Computed values

## MoReC2S2 (P2/m)
LDA results
volume: 13.7 Å³ per atom

## HfZrTi2W8 (P3m1), -2.4% (0001) biaxial strain
PET-MAD-S 1.6 (machine-learned potential) results
volume: 17.2 Å³ per atom

## ScLi2 (I4/mmm)
PBEsol results
remark: without LO-TO splitting
highest zone-center phonon frequency: 375 cm⁻¹

## H2MnFeO4 (Pmc21), at 6 GPa
PBEsol results
volume: 7.6 Å³ per atom

## AsTe (P63/mmc), initial structure: NiAs type
r2SCAN+D3(BJ) results
density of states within about 0.2 eV of the Fermi level: 0.531 states/eV per atom
mean Fermi velocity: 9.302 10⁵ m/s

## NbWCo4 (F-43m)
MACE-MPA-0 (machine-learned potential) results
bulk modulus: 239 GPa

## Ag2Li2Ta3NbO12 (R3), -0.8% (0001) biaxial strain
PBEsol results
calculated smallest direct gap: 2.017 eV

## Mg2HfSnO6 (I4/m)
PBEsol results
mean electron effective mass: 0.30 electron masses